the Hg₂CdSe₂Te(110) surface (Cmc2₁, No. 36) (19.8 Å slab) was studied in r2SCAN+D3(BJ)-ATM, where its ionization potential equals 5.44 eV. Within hybrid DFT (HSE06), the BiCuSrSe₃(010) surface (P2₁/m, No. 11) (8.2 Å slab) is found to have an ionization potential of 5.07 eV. Within DFT (r2SCAN), the chalcopyrite AlGaAs₂(110) surface (6.0 Å slab) is found to have an ionization potential of 5.46 eV. The (010) surface of MgCd2SSe2 (Cmc21) (10.9 Å film) was studied in DFT-PBEsol, where its ionization potential equals 5.96 eV. Within SCAN+rVV10, a neutral S(Se) center in a sheet of Hf₃S₃Se₂Te (36 atoms/cell) is found to have an ionization potential of 5.82 eV. Within HSEsol, the (001) surface of RbBeF3 (P212121) (12.5 Å film) is found to have an ionization potential of 8.86 eV. Within DFT-PBEsol, the HfGa₂CdO₆(101̄0) surface (P3̄m1, No. 164) (8.9 Å slab) is found to have an ionization potential of 5.72 eV. the CdYCsBr₆(112̄0) surface (P312, No. 149) (14.3 Å slab) was studied in DFT-PBEsol, where its ionization potential equals 6.83 eV. the GaZn₂AgO₄(100) surface (I4̄2m, No. 121) (4.8 Å slab) was studied in DFT-PBEsol, where its ionization potential equals 6.64 eV. Within hybrid DFT (HSE06), the KRb₄F₅(110) surface (I4/m, No. 87) (12.4 Å slab) is found to have an ionization potential of 6.84 eV. Within r2SCAN+rVV10, a sheet of PbAt2 (R-3m) (3 layers) is found to have an ionization potential of 5.91 eV. the GaCaI₃(110) surface (C2/m, No. 12) (6.5 Å slab) was studied in TASK, where its ionization potential equals 6.36 eV.